Zr₂TiAu in #131; PBEsol; lowest optical phonon at the zone centre (negative if imaginary) 85.13 cm⁻¹; resistivity from phonons at 300 K (in the basal plane) 49.90 μΩ cm; resistivity from phonons at 300 K (along c) 50.27 μΩ cm; electron-phonon coupling constant λ 0.599; electrons' mean free path at 300 K 3.103 nm
SnGeP2 in I-42d; PET-OMAD-S (machine-learned potential); lowest optical phonon at the zone centre (negative if imaginary) 42.82 cm⁻¹